Simulation summary

| Compound | Space group | Case | Theory | Remark | Result |
|---|---|---|---|---|---|
| FeF3(01-12) at its fivefold site | - | reaction FeCl2* + F* + SiCl4(g) → FeCl3* + SiFCl3(g) at a top Fe atom (originally bonded to 5 F), 1.33 nm² cell | RPBE//r2SCAN+rVV10 | not checked against measurements; a state may be metastable | ΔE_rxn for the ligand-uptake step -0.38 eV |
| 4H-silicon carbide | - | S–S defect pair (S_C–S_C), 4H polytype, charge +1, Cs symmetry, atom: the defect's S, with 4 Si as neighbours | PBEsol at r2SCAN's lattice | - | highest local vibrational mode (LVM) frequency with only this atom allowed to move 410 cm^-1 |
| the reaction CH3N(CH)CHC(CH2)O* → CH3NCHC(CH2)O* + CH* on Ni/Si-terminated NiSi(010) (axes b < a < c) | - | - | r2SCAN+rVV10//rev-vdW-DF2 | not checked against measurements | ΔrE for separately adsorbed species -0.87 eV |
| β-ZrF₄(100) decorated with a single ZrF₄ unit | - | ligand transfer F* + Si(CH3)3(NMe2) → NMe2* + SiF(CH3)3, which hands NMe2 to the added Zr atom (originally bonded to 6 F), 1.54 nm² surface cell | RPBE//r2SCAN+rVV10 | r2SCAN+rVV10 missed its lab check on barriers; a lower path may exist | activation energy from the adsorbed state 1.12 eV; transition-state energy relative to the separated reactants 0.96 eV; reverse activation energy from the adsorbed products 1.04 eV; overall activation barrier including product desorption (maximum energy increase from any state to a subsequent one) 1.12 eV |
| HfB₂ (hafnium diboride) | P6/mmm | diffusion of interstitial Be | RPBE on r2SCAN geometries | not checked against measurements | barrier to migration parallel to the (001) plane 1.61 eV; upper bound on the barrier to 3D long-range migration, Em 1.76 eV; true interstitial energy above the ground-state configuration on a host lattice site 0.47 eV; activation energy for migration as a true interstitial, with no stop on a host atom's site 1.14 eV |
| CH₃N(CH₂)CH₃ adsorbate on the Al/Ru-terminated RuAl(110) facet | - | - | rev-vdW-DF2 | - | q_ads (Bader) -0.24 e; ΔΦ upon adsorption (1 adsorbate per 1.01 nm²) -1.11 eV; highest-frequency harmonic mode of the adsorbate 3043 cm^-1 |
| H added to a regular As-As bond near the interface of Al₂O₃ on the As-terminated (001) face of GaAs | - | top interface Al₂O₃/GaAs(001) with As termination, no. 1, 1.0 Å on the GaAs side | r2SCAN meta-GGA | one site in one model; this method missed its lab check | r(As-H) at charge -1 1.521 Å; harmonic As-H stretch wavenumber, charge state -1 2116 cm^-1; anharmonic As–H stretching frequency, charge state -1 2015 cm^-1; harmonic vibrational frequency of the As-D stretch, charge -1 1507 cm^-1; anharmonic fundamental As–²H stretch wavenumber, charge state -1 1456 cm^-1 |
| amorphous In-Zn oxide (In:Zn = 1:3) | - | O atom (bonded to 4 Zn; 2.52 Å from the defect) at interstitial H (charge -1; as a hydroxyl; nearest metals Zn at 2.2 Å, Zn at 2.4 Å, Zn at 2.5 Å, Zn at 2.5 Å and Zn at 2.6 Å) | r2SCAN meta-GGA | such values missed their lab check; a learned potential made the glass; it may ionize in a larger cell; metals trap two of the electrons, and in HSE06 such forms are almost never as stable as charge +1 | ¹⁷O quadrupolar coupling constant C_Q 3.19 MHz; asymmetry parameter η of the electric field gradient tensor 0.61 |
| amorphous 1:1:2 indium-gallium-zinc oxide | - | In atom (bonded to 5 O; 3.51 Å from the defect) at interstitial H (charge +1; as a hydroxyl; nearest metals Zn at 2.3 Å, Zn at 2.4 Å, Ga at 2.8 Å, Zn at 3.1 Å and Ga at 3.2 Å) | LAK on r2SCAN geometries | such values missed their lab check, which had only other elements; a learned potential made the glass | ¹¹⁵In quadrupole coupling C_Q (eQV_zz/h) 106 MHz |
| aqueous HCl-assisted H₂O₂ oxidation of the Si-H bond of SiH(GeH₃)₂-H, a cluster model for SiGe | - | +3 explicit H2O, [preassociated etchant] = 1 M, one-step oxidation | ωB97M-V/SMD//B3LYP-D4 | this method missed its lab check; probably too high, as this functional overestimates saddles with a long O-O bond | gas-phase electronic contribution to the activation free energy at 25 °C 69.1 kJ mol⁻¹; implicit-solvent correction to the activation free energy at 25 °C 29.8 kJ mol⁻¹; ΔZPVE term in ΔG‡ (25 °C) -7.1 kJ mol⁻¹; thermal enthalpy contribution to the Gibbs free energy of activation at 25 °C 3.0 kJ mol⁻¹; entropy term (-TΔS) of the free energy barrier at 25 °C 47.0 kJ mol⁻¹ |
| adsorbate-free W(100) | - | one impact of a neutral 25 eV He atom, 0° incidence along the surface normal, b = 1.86 Å and b = 1.99 Å for two top-layer W atoms, Ts = 0 K | r2SCAN meta-GGA | not checked against measurements; one trajectory, not a mean | lasting energy change of the relaxed slab holding the He and whatever left it, at rest, relative to the untouched slab and the free projectile 6.17 eV |
| aqueous Zn-Se scission with HBr as the etching species (Zn(OH)(H₂O)₂-SeH cluster for ZnSe) | - | extra explicit H2O: 3, etchant: 1 mol/L, preassociated, pathway: metal binds incoming ligand first | ωB97M-V/SMD//B3LYP-D4 | this method missed its lab check; the metal has fewer neighbors than in many solids, so may react far more easily than its film; the metal may hold too few waters; ωB97M-V's barriers on metals are below measured ones | gas-phase electronic contribution to the activation free energy at 25 °C 91.8 kJ mol⁻¹; implicit-solvent correction to the activation free energy at 25 °C -36.7 kJ mol⁻¹; ΔZPVE term in ΔG‡ (25 °C) -4.7 kJ mol⁻¹; thermal enthalpy contribution to the Gibbs free energy of activation at 25 °C 1.0 kJ mol⁻¹; entropy term (-TΔS) of the free energy barrier at 25 °C -3.0 kJ mol⁻¹ |
| Sc-Al compound ScAl | Pm3̄m | substitutional Mn on the Al site (Mn_Al) | optB86b-vdW on r2SCAN geometries | not checked against measurements | heat of solution of manganese (references: bulk Mn and bulk Al) 0.72 eV |
| amorphous In-Ga-Zn oxide (In:Ga:Zn = 1:4:1) | - | O atom (bonded to 2 Ga and 2 Zn at 1.82 to 2.31 Å), defect-free, quenched sample 3 | r2SCAN meta-GGA | such values missed their lab check; a learned potential made the glass; the sign means little, as η is near 1 | ¹⁷O quadrupolar coupling constant C_Q -4.33 MHz; asymmetry parameter η of the electric field gradient tensor 0.99 |
| amorphous InGaZnO4 of low density (5.24 g/cm³) | - | O atom (neighbours Ga at 1.81 Å (which has 4 O), Zn at 1.93 Å (4 O), In at 2.04 Å (5 O)), defect-free, quenched sample 5, 1 eV broadening, energy scale calibrated to ZnO's measured peak | r2SCAN with half a core hole | not checked against measurements; a learned potential made the glass | O K-edge absorption cross section at the 1st of 3 peaks 0.89 Mb; σ_abs at O K-edge peak 2 of 3 1.01 Mb; peak absorption cross section σ_peak at the oxygen K edge (3rd peak out of 3) 0.93 Mb |
| Ag at the Ir/TiN coincidence phase boundary with (111) planes facing each other and Ti-terminated TiN | - | substituting on the most compressed Ir site, one solute atom per 1.02 nm², matched at 16:13 surface cells, rotated by 13.9°, TiN strained by 0.8% and 0.8% | r2SCAN meta-GGA | not checked against measurements; an idealized interface, with no sites tried inside the TiN | impurity segregation energy with respect to the substitutional position in bulk Ir (negative = attractive) -0.19 eV |